At the MACE-MPA-0 (machine-learned potential) level, a V_O (q = 0) center (site 2 of 3) in BaGaP₂O₈ in C2/m, no. 12 (36-atom cell, chemical potentials of the pure elements) shows a defect formation enthalpy ΔHf of -1.0 eV.
According to PBEsol, neutral vanadium on the silver site in Ag₃VSe₄ in P4̄3m, no. 215 (32-atom cell, chemical potentials of the pure elements) (remark: doubtful) has a defect formation enthalpy ΔHf of -0.4 eV.
According to HSE06, a Sr_Ag (q = 0) center in Ba₂SrAg₂ in P4/mbm, no. 127 (30-atom cell, chemical potentials of the pure elements) (remark: doubtful: it includes the strain energy of another functional's geometry) has a defect formation enthalpy ΔHf of 2.0 eV.
At the PBEsol level, a V_Cd (q = 0) center (site 2 of 2) in Cd₂HgS₃ in P6₃mc, no. 186 (36-atom cell, chemical potentials of the pure elements) (remark: doubtful) shows a defect formation enthalpy ΔHf of 3.8 eV.
According to HSE06, an Al_Ag (q = 0) center (14-fold site) in Ag₃Zn₃Al₂ in C2/m, no. 12 (32-atom cell, chemical potentials of the pure elements) (remark: doubtful: it includes the strain energy of another functional's geometry) has a defect formation enthalpy ΔHf of 0.4 eV.
At the PBEsol level, a V_Be (q = 0) center in MgBeCd₂Te₄ in Cm, no. 8 (48-atom cell, chemical potentials of the pure elements) (remark: doubtful: it relaxed to a cell whose proportions differ from the given one's by over 8%) shows a defect formation enthalpy ΔHf of 1.8 eV.
At the PBEsol level, a V_B (q = 0) center in LaRh₂PtB in P4/mmm, no. 123 (30-atom cell, chemical potentials of the pure elements) shows a defect formation enthalpy ΔHf of 0.9 eV.
According to PBEsol, a V_Hf (q = 0) center in ordered Hf₀.₅Ti₁.₅C in P6₃/mmc, no. 194 (48-atom cell, chemical potentials of the pure elements) has a defect formation enthalpy ΔHf of 2.5 eV.
According to r²SCAN+D3(BJ)-ATM, a V_Ru (q = 0) center (next to 5 Pt and 7 Ru) in Ru₅Pt₃ in Cmm2, no. 35 (supercell size: 32 atoms, chemical potential limit: Ru-rich) has a defect formation enthalpy ΔHf of 1.1 eV.
At the r²SCAN level, a Mo_Rh (q = 0) center (next to 2 Mo and 10 Rh) in MoRh₇ in Fm3̄m, no. 225 (supercell size: 32 atoms, chemical potential limit: Rh-rich) shows a defect formation enthalpy ΔHf of 0.4 eV.
At the r²SCAN+rVV10 level, a Hf_Co (q = 0) center in HfRh₂Co in P4/mmm, no. 123 (32-atom cell, chemical potentials of the pure elements) (remark: doubtful: it includes the strain energy of another functional's geometry) shows a defect formation enthalpy ΔHf of -1.2 eV.
At the OFR2 level, an Yᵢ (q = 0) center in Y₈CP₃S₄ in R3̄m, no. 166 (32-atom cell, chemical potentials of the pure elements) (remark: doubtful: it includes the strain energy of another functional's geometry) shows a defect formation enthalpy ΔHf of 4.8 eV.